DFT results

HISS gives a near-interface V_O–Cl defect in the m-HfO2(001)/a-SiO2 stack (m-HfO2 side of interface 1, defect-interface separation 0.2 Å) (remark: one site in one model; the defect moves or rebonds away from this site; includes a wider rearrangement of the stack; its depth differs with its charge; the same calculation in HSE06 missed its lab check) a defect level (+1/-1) measured from the valence band edge of monoclinic HfO2 of 5.07 eV.